First-principles data

CuxAg1−xAlTe2 (x = 0.25) in I-42d, random alloy by r²SCAN+rVV10 => formation energy -0.39 eV/atom
rhombohedral InGeTe3 in R-3, Sb-for-Te substitution (Sb_Te) by r²SCAN+rVV10 with HSE06 band edges => zero-phonon line (ZPL) for electron capture at q = 0 0.88 eV, reorganisation energy λ for electron capture by a centre of charge 0 0.18 eV, average phonon energy for electron capture in charge state 0 16 meV, Huang–Rhys factor S (lower bound, electron capture, q = 0) 11.2, classical barrier for nonradiative electron capture in the 0 charge state 0.70 eV, emission peak energy for radiative electron capture in charge state 0 0.70 eV
Gd2NCl3 in Pbcn, (010) surface, ending in 0.5 Cl (out of NCl) over Gd, Cl, NCl0.5 (out of NCl) and Cl, from the bulk band edges by r²SCAN => ionization potential 6.31 eV
hexagonal LaPdAs(0001) in P6_3/mmc, terminated by a half-occupied layer of La, with PdAs beneath by r²SCAN => γ_surf 1.32 J/m²